HSEsol predicts that BaNd2CuO5 [P4/mbm] has a ΔEf of -2.8 eV atom⁻¹.